Simulation summary

r²SCAN predicts that the Al_Nb defect in B-diniobium pentoxide has a no. of unpaired electrons for defect charge 0 of 0.0, a no. of unpaired electrons for defect charge -1 of 1, a no. of unpaired electrons for defect charge -2 of 0.0 and an Al local moment for q = -1 (PAW sphere) of -0.01 μ_B.
r²SCAN gives the Fe_i defect in cubic gallium monophosphide (remark: a lower state may be missing) a no. of unpaired electrons for defect charge +2 of 4, a no. of unpaired electrons for defect charge +1 of 3, a no. of unpaired electrons for defect charge 0 of 2, a Fe local moment for q = +2 (PAW sphere) of 3.04 μ_B, a Fe local moment for q = +1 (PAW sphere) of 2.65 μ_B and a Fe local moment for q = 0 (PAW sphere) of 2.12 μ_B.
r²SCAN gives the Hf_Li defect in ferroelectric lithium metatantalate (space group R3c, #161) (remark: the spin is unsure) a no. of unpaired electrons for defect charge +3 of 0.0 and a no. of unpaired electrons for defect charge +2 of 1.
r²SCAN predicts that the H_O defect in rutile titanium(IV) oxide has a no. of unpaired electrons for defect charge +1 of 0.0 and a no. of unpaired electrons for defect charge 0 of 1.
r²SCAN gives Bi substituting for Al in CuAu-ordered Ga₀.₅Al₀.₅As (space group P4̄m2, tetragonal) (ordered alloy) a no. of unpaired electrons for defect charge +2 of 0.0, a no. of unpaired electrons for defect charge +1 of 1, a no. of unpaired electrons for defect charge 0 of 0.0 and a Bi local moment for q = +1 (PAW sphere) of -0.01 μ_B.
r²SCAN predicts that the Ga_Y defect in cubic yttrium sesquioxide (space group Ia-3, #206) (8a site, CN = 6 (O), d_avg = 2.28 Å) has a no. of unpaired electrons for defect charge +3 of 1, a no. of unpaired electrons for defect charge +2 of 0.0, a no. of unpaired electrons for defect charge +1 of 1, a no. of unpaired electrons for defect charge 0 of 0.0 and a no. of unpaired electrons for defect charge -2 of 0.0.
r2SCAN+rVV10 predicts that the Ti_Ge defect in rhombohedral germanium(II) telluride (remark: the spin is unsure) has a no. of unpaired electrons for defect charge +2 of 0.0, a no. of unpaired electrons for defect charge +1 of 1, a no. of unpaired electrons for defect charge 0 of 2, a Ti local moment for q = +1 (PAW sphere) of 1.03 μ_B and a Ti local moment for q = 0 (PAW sphere) of 1.55 μ_B.
r²SCAN predicts that the Y_Ta defect in anosovite-type tritantalum pentanitride (Wyckoff position 4c, coordinated by 6 N at an average distance of 2.08 Å) has a no. of unpaired electrons for defect charge +4 of 0.0, a no. of unpaired electrons for defect charge +3 of 1, a no. of unpaired electrons for defect charge +2 of 0.0 and a no. of unpaired electrons for defect charge +1 of 1.
r²SCAN predicts that the Sr_Ge defect in diamond-cubic germanium has a no. of unpaired electrons for defect charge 0 of 0.0, a no. of unpaired electrons for defect charge -1 of 1, a no. of unpaired electrons for defect charge -2 of 0.0 and a Sr local moment for q = -1 (PAW sphere) of 0.04 μ_B.
r²SCAN gives the Co_i defect in magnesium monoxide (space group Fm-3m, #225) (remark: a lower state may be missing) a no. of unpaired electrons for defect charge +3 of 4, a no. of unpaired electrons for defect charge +2 of 3, a no. of unpaired electrons for defect charge +1 of 2, a no. of unpaired electrons for defect charge 0 of 1, a no. of unpaired electrons for defect charge -1 of 0.0 and a Co local moment for q = +3 (PAW sphere) of 2.68 μ_B.
r²SCAN gives the Hf_Y defect in Al3YN4 (space group Cm, #8) (ordered alloy) a no. of unpaired electrons for defect charge +1 of 0.0 and a no. of unpaired electrons for defect charge 0 of 1.
r²SCAN predicts that the W_i defect in c-diindium trioxide (remark: the spin is unsure; a lower state may be missing) has a no. of unpaired electrons for defect charge +6 of 0.0, a no. of unpaired electrons for defect charge +5 of 1 and a no. of unpaired electrons for defect charge +4 of 0.0.
r²SCAN predicts that the As_i defect in Al7ScN8 (space group Cm, #8) (ordered alloy) (remark: the spin is unsure; a lower state may be missing; the guest may have taken a host atom's site) has a no. of unpaired electrons for defect charge -3 of 0.0.
r²SCAN gives the C_i defect in cubic aluminum monophosphide (remark: the spin is unsure; a lower state may be missing) a no. of unpaired electrons for defect charge +2 of 0.0, a no. of unpaired electrons for defect charge +1 of 1, a no. of unpaired electrons for defect charge 0 of 2, a no. of unpaired electrons for defect charge -1 of 1, a no. of unpaired electrons for defect charge -2 of 0.0 and a C local moment for q = +1 (PAW sphere) of 0.35 μ_B.
r²SCAN predicts that the Sb_Se defect in Zn4SeS3 (space group P-43m, #215) (ordered alloy) (remark: the spin is unsure) has a no. of unpaired electrons for defect charge +5 of 0.0, a no. of unpaired electrons for defect charge +1 of 2, a no. of unpaired electrons for defect charge 0 of 1, a no. of unpaired electrons for defect charge -1 of 0.0 and a Sb local moment for q = +1 (PAW sphere) of 0.51 μ_B.
r²SCAN gives Ni on Zr's site in ZrO2 (space group Pca21) a no. of unpaired electrons for defect charge +2 of 0.0, a no. of unpaired electrons for defect charge +1 of 1, a no. of unpaired electrons for defect charge 0 of 0.0, a no. of unpaired electrons for defect charge -1 of 1, a no. of unpaired electrons for defect charge -2 of 2 and a no. of unpaired electrons for defect charge -4 of 0.0.
r²SCAN gives the N_i defect in rutile tin(IV) oxide (remark: the spin is unsure; a lower state may be missing) a no. of unpaired electrons for defect charge +3 of 0.0, a no. of unpaired electrons for defect charge +2 of 1, a no. of unpaired electrons for defect charge +1 of 0.0, a no. of unpaired electrons for defect charge 0 of 1, a N local moment for q = +2 (PAW sphere) of 0.47 μ_B and a N local moment for q = 0 (PAW sphere) of 0.49 μ_B.
r²SCAN predicts that Al on Si's site in Si2ON2 (space group Cmc21) has a no. of unpaired electrons for defect charge 0 of 1 and a no. of unpaired electrons for defect charge -1 of 0.0.
r²SCAN gives the Na_In defect in wurtzite indium mononitride (remark: the spin is unsure) a no. of unpaired electrons for defect charge 0 of 2 and a no. of unpaired electrons for defect charge -1 of 1.
r²SCAN predicts that Y on Ge's site in GeSi3 (space group P-4m2) (an ordered alloy) has a no. of unpaired electrons for defect charge 0 of 1, a no. of unpaired electrons for defect charge -1 of 0.0 and an Y local moment for q = 0 (PAW sphere) of 0.07 μ_B.
r²SCAN gives the Au_C defect in carbon (space group Fd-3m, #227) (remark: the spin is unsure) a no. of unpaired electrons for defect charge +2 of 1, a no. of unpaired electrons for defect charge -1 of 2, a no. of unpaired electrons for defect charge -2 of 1, an Au local moment for q = +2 (PAW sphere) of 0.24 μ_B, an Au local moment for q = -1 (PAW sphere) of 0.52 μ_B and an Au local moment for q = -2 (PAW sphere) of 0.27 μ_B.
r²SCAN predicts that the Pd_i defect in 4H-carborundum (remark: the spin is unsure; a lower state may be missing) has a no. of unpaired electrons for defect charge +2 of 0.0, a no. of unpaired electrons for defect charge +1 of 1, a no. of unpaired electrons for defect charge 0 of 0.0 and a Pd local moment for q = +1 (PAW sphere) of 0.15 μ_B.
r2SCAN+rVV10 predicts that the P_i defect in monoclinic diarsenic triselenide (space group P2_1/c, #14) (remark: the spin is unsure; a lower state may be missing) has a no. of unpaired electrons for defect charge +3 of 0.0, a no. of unpaired electrons for defect charge +1 of 0.0, a no. of unpaired electrons for defect charge 0 of 1, a no. of unpaired electrons for defect charge -1 of 0.0, a no. of unpaired electrons for defect charge -3 of 0.0 and a P local moment for q = 0 (PAW sphere) of 0.03 μ_B.
r²SCAN gives the Cr_i defect in corundum (aluminum(III) oxide) (remark: a lower state may be missing) a no. of unpaired electrons for defect charge +2 of 2, a no. of unpaired electrons for defect charge +1 of 1, a no. of unpaired electrons for defect charge 0 of 0.0, a Cr local moment for q = +2 (PAW sphere) of 1.72 μ_B and a Cr local moment for q = +1 (PAW sphere) of 0.83 μ_B.